Computed values

Crystal	Symmetry	Case	Theory	Result
Th2AgZnSi2	Pmm2	-	r2SCAN+rVV10	volume 21.6 Å³ per atom
Mg24 Ni3 O32 Sr1 Zn4	I4/mmm, tetragonal	-	r2SCAN+U	shear modulus 115 GPa; Young's modulus 282 GPa
Ga1 Na1 Te2	I4̄2d, tetragonal	-	HSE	computed band gap 2.31 eV
Al3 Ga1 P4	P4̄3m, cubic	Ni_{Ga}	the study of a defect (r2SCAN, along one configuration coordinate)	width of the defect's emission band at half its height, at 300 K 0.26 eV; defect's Huang-Rhys factor 5.0
Cd1 Hg4 Se5	I4̄m2, tetragonal	-	HSE06+D3	energy of formation -0.36 eV per atom
Ag32 Nb1 Sc31	Im3̄m, cubic	non-spin-polarized	r²SCAN	volume 19.8 Å³ per atom
Al9 Hf1 Tb2	P4/mmm, tetragonal	(112) slab	r²SCAN	surface energy 1.19 J/m²
Ca1 Ni1 Si1	Pnma, orthorhombic	-	r²SCAN	energy of formation -0.51 eV per atom